Computed values

Crystal	Symmetry	System	Functional	Remark	E<sub>vac</sub> − E<sub>F</sub> [eV]
Hf<sub>3</sub>MoRu<sub>2</sub>	-	(110)-cut slab, about 11 Å thick, with Ir for the outermost Ru	GGA-PBEsol	-	4.32
TaNbSi	Fmmm	(110) facet, 6.6 Å film	r²SCAN	-	4.03
IrPd<sub>3</sub>	I4/mmm	(100) facet, 5.8 Å film	r²SCAN+SOC	-	5.12
TiHg	P4/mmm	(110) facet, 12.7 Å film	r²SCAN	-	4.05
PdNi<sub>2</sub>Al<sub>3</sub>	P4/mmm	(101) facet, 11.1 Å film	optB86b-vdW	-	4.59
Ca<sub>5</sub>PdAu<sub>4</sub>	-	(110)-cut slab, about 8 Å thick, with Ag for the outermost Au	r²SCAN	-	2.98
Cr<sub>4</sub>InAlC<sub>2</sub>	P-6m2	(11-20) facet, 5.7 Å film	GGA-PBEsol	-	4.18
BaCuGe3	I4mm	(100) surface, 4.5 Å film	HSE	-	3.67
Mg<sub>2</sub>YNi	Cmcm	(110) facet, 11.1 Å film	r²SCAN+rVV10	-	3.60
TaVB<sub>4</sub>	P6/mmm	(11-20) facet, 6.1 Å film	optPBE-vdW	-	5.19
V<sub>11</sub>Cr	Cmmm	(010) facet, 12.5 Å film	HSEsol	-	5.05
MoVTe4	Cm	sheet, 3 layers	mBEEF	doubtful	5.08
TiTa<sub>2</sub>NbC<sub>4</sub>	I-4m2	(100) facet, 11.0 Å film	HSE	-	3.54
PtPd<sub>5</sub>	P-6m2	(11-20) facet, 8.2 Å film	r²SCAN	-	4.84
RbCuCl<sub>3</sub>	I4/mcm	(100) facet, 10.5 Å film	GGA-PBEsol	-	6.31
Mg<sub>4</sub>YAg	Pmma	(001) facet, 22.9 Å film	GGA-PBEsol	-	3.43
ScS	P6<sub>3</sub>/mmc	(11-20) facet, 7.2 Å film	DFT-LDA	-	3.38
Y<sub>4</sub>CoAg	C2/c	(010) facet, 12.1 Å film	r²SCAN	-	3.21
LaPd<sub>2</sub>Ga	R-3m	(11-20) facet, 4.4 Å film	TM	-	3.81
NbW4	C2/m	(110) surface, 4.2 Å film	r²SCAN	-	4.48
BaZn<sub>2</sub>AsSb	P4/nmm	(100) facet, 7.3 Å film	r²SCAN	-	3.67
Ca<sub>4</sub>S<sub>3</sub>	R-3m	(10-11) facet, 6.8 Å film	DFT-LDA	-	3.60
ZrTiAg	-	(100)-cut slab, about 9 Å thick, with Li for the outermost Ag	DFT-LDA	-	2.77
LaNiCu<sub>2</sub>	P-1	(001) facet, 12.0 Å film	SG4	-	3.75